crystal & space group & method & remark & formation energy per atom [eV per atom] & measured \\
\hline
BaCuGa2 & Cmcm, orthorhombic & DFT-LDA & doubtful: it includes the strain energy of another functional's geometry & -0.4 & - \\
Rh4Pd5 & I4/mmm & rMS-RPBEl & doubtful: it includes the strain energy of another functional's geometry & 0.1 & - \\
LaZnGa & C2/m, monoclinic & HSE06 hybrid DFT & doubtful: it includes the strain energy of another functional's geometry & -0.6 & - \\
FeAuAs4 & P2/m, monoclinic & BEEF-vdW & - & 0.0 & - \\
Cr2FePt9 & P4/mmm, tetragonal & HSE06 hybrid DFT & - & -0.4 & - \\
C10H8Br2F2N2Pd & P-1, triclinic & DFT-LDA & doubtful: it includes the strain energy of another functional's geometry & -0.3 & - \\
IrPtCuAl6 & P4mm, tetragonal & rSCAN & doubtful: it includes the strain energy of another functional's geometry & -0.5 & - \\
Ca2IrZnO6 & C2/m, monoclinic & r2SCAN meta-GGA & - & -2.0 & - \\
BaPt4Ag & F-43m & r2SCAN meta-GGA & - & -0.4 & - \\
La2CdZnSb2O2 & P-4m2, tetragonal & HSE06 hybrid DFT & - & -1.9 & - \\
TiPdNi4 & F-43m, cubic & revTPSS & doubtful: it includes the strain energy of another functional's geometry & -0.3 & - \\
Au2CdGeS4 & Pmn2_1, orthorhombic & DFT (PBEsol) & - & -0.2 & - \\
Nb2WReS8 & Amm2 & r²SCAN+rVV10 & - & -1.1 & - \\
Y2Ni4In3 & P-3m1 & r2SCAN meta-GGA & doubtful: it includes the strain energy of another functional's geometry & -0.3 & - \\
SrPd2Sn2 & P4/nmm, tetragonal & PET-MAD-S 1.6 (machine-learned potential) & - & -0.8 & - \\
Y3ScGa4O12 & Pm, monoclinic & r2SCAN meta-GGA & - & -3.0 & - \\
Ge4SSeTe2 & P4/mmm & vdW-DF-C09 & doubtful: it includes the strain energy of another functional's geometry & -0.2 & - \\
Pt2Ru2GeSi3 & Pm, monoclinic & r2SCAN meta-GGA & - & -0.6 & - \\
TaCu3 & Fm-3m, cubic & r2SCAN meta-GGA & - & 0.1 & - \\
Ti2Ni6B & Fm-3m, cubic & r2SCAN meta-GGA & - & -0.3 & - \\
GaAsO4 & C222_1, orthorhombic & MS2 & - & -1.6 & GaAsO4 (P3121): formation enthalpy -240.6 kcal/mol (298 K) \\
Ti3Rh6SnGe2 & Immm, orthorhombic & vdW-DF3-opt1 & doubtful: it includes the strain energy of another functional's geometry & -0.8 & - \\
Hf2ZrTiSi4 & Pm, monoclinic & SevenNet-0 (machine-learned potential) & - & -0.8 & - \\
TaW3Si8 & C2/m, monoclinic & PET-OMAD-S (machine-learned potential) & - & -0.5 & - \\
Co2PtNi9 & P4/mmm, tetragonal & DFT (PBEsol) & - & 0.0 & - \\
TaRh & Cmmm, orthorhombic & RPA@r²SCAN & - & -0.4 & - \\
HfTa3Nb2Ru6 & P4mm, tetragonal & r2SCAN meta-GGA & - & -0.4 & - \\
LiSnNO & Pmmn, orthorhombic & RPA@r²SCAN & doubtful: it includes the strain energy of another functional's geometry & -1.1 & - \\
C6FI2N3O6 & C2 & r²SCAN+D3(BJ) & doubtful: it includes the strain energy of another functional's geometry & -0.1 & - \\
Ga4Al3Sb2As5 & Imm2, orthorhombic & r2SCAN meta-GGA & - & -0.4 & - \\
AgKMnTe2 & I-4m2 & GAM & doubtful: it includes the strain energy of another functional's geometry & -0.4 & - \\
Rb2ZnSnTe4 & I-42m & DFT (PBEsol) & - & -0.6 & - \\